Q: What does DFT (PBEsol) give for AlN [P-6m2] (remark: doubtful: it includes the strain energy of another functional's geometry)?
A: The energy relative to wurtzite is 768.7 meV/atom.

Task: estimate the HSE03 result for a sheet of In2SeS (-2% biaxial strain in its plane) (remark: doubtful).
Answer: valence band maximum below the vacuum level 6.8 eV